Calculated properties

With PBEsol, we obtain for a neutral vacant phosphorus site (Va_P) (site 1 of 2) in In₅P₃As₂ (Cm, #8) (30-atom supercell, referenced to the pure elements) a ΔE_f of 2.50 eV. Calculations on a neutral vacant gallium site (Va_Ga) (site 5 of 6) in Ga₆PAs₃Sb₂ (Pmm2, #25) (24-atom supercell, referenced to the pure elements) with SevenNet-l3i5+D3(BJ) (machine-learned potential) yield a ΔE_f of 1.84 eV. Calculations on a neutral Fe vacancy in hexagonal FeTe (P63/mmc) (32-atom cell, Te-rich) with PBE yield a ΔE_f of -0.45 eV. Calculations on a neutral carbon interstitial defect (Cᵢ) in MnS (R3̄m, #166) (supercell size: 28 atoms, chemical potential limit: Mn-rich) with PBE yield a ΔE_f of 3.19 eV.